HSE06 gives RhAsS (space group P213) (carriers: electrons) a me* (HSE06, lightest direction) of 1.61 m_e, a me* (HSE06, heaviest direction) of 1.61 m_e, an assured m*_DOS,e (HSE06) of 2.19 m_e, a HSE06 Fermi surface complexity factor for electrons of 7, an assured electron complexity factor (HSE06) of 3.7 and a HSE06 minimum direct CB1–CB2 splitting near the CBM of 0.00 eV.
HSE06 gives wurtzite CdS (space group P6_3mc) (carriers: electrons) a me* (HSE06, lightest direction) of 0.17 m_e, a me* (HSE06, heaviest direction) of 0.18 m_e, an electron density-of-states effective mass (HSE06) of 0.17 m_e, an assured m*_DOS,e (HSE06) of 0.17 m_e, a HSE06 Fermi surface complexity factor for electrons of 1 and an assured electron complexity factor (HSE06) of 1.
HSE06 gives In4Se3S (space group R3m) (carriers: electrons) a me* (HSE06, lightest direction) of 0.12 m_e, a me* (HSE06, heaviest direction) of 0.16 m_e, an assured m*_DOS,e (HSE06) of 0.14 m_e, a HSE06 Fermi surface complexity factor for electrons of 1, an assured electron complexity factor (HSE06) of 1 and a HSE06 minimum direct CB1–CB2 splitting near the CBM of 0.52 eV.
HSE06 gives chalcopyrite ZnGeP2 (space group I-42d) (carriers: electrons) a me* (HSE06, lightest direction) of 0.29 m_e, a me* (HSE06, heaviest direction) of 0.44 m_e, an assured m*_DOS,e (HSE06) of 0.98 m_e, a HSE06 Fermi surface complexity factor for electrons of 4.2, an assured electron complexity factor (HSE06) of 4.2 and a HSE06 minimum direct CB1–CB2 splitting near the CBM of 0.00 eV.
HSE06 gives CdSb2F8 (space group C2/c) (carriers: electrons) a me* (HSE06, lightest direction) of 0.603 m_e, a me* (HSE06, heaviest direction) of 1.70 m_e, an assured m*_DOS,e (HSE06) of 1.00 m_e, a HSE06 Fermi surface complexity factor for electrons of 1.1, an assured electron complexity factor (HSE06) of 1.1 and a HSE06 minimum direct CB1–CB2 splitting near the CBM of 0.18 eV.
HSE06 gives Ti3Sn7O20 (space group Cmmm) (carriers: electrons) a me* (HSE06, lightest direction) of 1.35 m_e, a me* (HSE06, heaviest direction) of 2.22 m_e, an assured m*_DOS,e (HSE06) of 1.52 m_e, a HSE06 Fermi surface complexity factor for electrons of 0.9, an assured electron complexity factor (HSE06) of 0.8 and a HSE06 minimum direct CB1–CB2 splitting near the CBM of 0.23 eV.
HSE06 predicts that NdBi2O4Cl (space group P4/mmm) (carriers: electrons) (remark: without spin-orbit coupling) has a me* (HSE06, lightest direction) of 0.25 m_e, a me* (HSE06, heaviest direction) of 0.53 m_e, an assured m*_DOS,e (HSE06) of 0.31 m_e, a HSE06 Fermi surface complexity factor for electrons of 1.1, an assured electron complexity factor (HSE06) of 1.1 and a HSE06 minimum direct CB1–CB2 splitting near the CBM of 2.31 eV.
HSE06 gives CuGeAsS (space group Pca2_1) (carriers: electrons) a me* (HSE06, lightest direction) of 0.34 m_e, a me* (HSE06, heaviest direction) of 0.75 m_e, an assured m*_DOS,e (HSE06) of 1.19 m_e, a HSE06 Fermi surface complexity factor for electrons of 4.1, an assured electron complexity factor (HSE06) of 4.1 and a HSE06 minimum direct CB1–CB2 splitting near the CBM of 0.04 eV.